According to r2SCAN, neutral V_Mg in cubic perovskite RbMgF3 [Pm-3m] (40-atom cell) has a total spin magnetic moment of the cell of 2 Bohr magnetons and a largest local spin magnetic moment μ_spin of 0.212 Bohr magnetons.
At the SevenNet-0 (machine-learned potential) level, the HfSi4C5(100) surface [I-4] (14.1 Å film) shows a specific surface energy of 3.4 J/m^2.
At the PBE level, Sc4InN5 [C2/m] (remark: doubtful: it includes the strain energy of another functional's geometry) shows a heat of formation of -1.7 eV atom⁻¹.
According to r2SCAN, WMoSi4 [C2/m] has an average DOS within approximately ±0.4 eV of the Fermi level of 0.101 states/eV per atom.
At the PBEsol level, Na2CO3 [C2/m] (remark: doubtful) shows a reciprocal of the direction-averaged inverse hole effective mass of 2.990 m0.
At the HSE06@PBE level, the SrCa2F6(110) surface [Immm] (13.0 Å film) shows a CBM depth below vacuum of 1.1 eV.
According to HSE06@PBE, the Ga2AlAs2Sb(010) surface [Cm] (4.2 Å film) has a CBM depth below vacuum of 3.4 eV.
At the MACE-MPA-0 (machine-learned potential) level, Cu6SbAsSe8 [Amm2] shows a mean atomic volume of 23 Å³ per atom.